First-principles data

At the DFT (r2SCAN) level, the (100) surface plane of Ca2ScCu9 (C2/m) (slab thickness = 8.2 Å) shows a mean distance to the closest neighbouring atom of 2.525 Å, a slab thickness between the outermost nuclei of 7.361 Å and a minimum interatomic distance of 2.351 Å.